| formula | space group | measured | method | ΔH<sub>f</sub> [eV/atom] |
|---|---|---|---|---|
| Li<sub>2</sub>MoO<sub>4</sub> (lithium molybdate) | Fd-3m | Li2MoO4 (R-3): formation enthalpy = -363.36 kcal/mol (298 K) | PBE | -2.2 |
| BaAs<sub>2</sub> | Pc | - | PBE | -0.8 |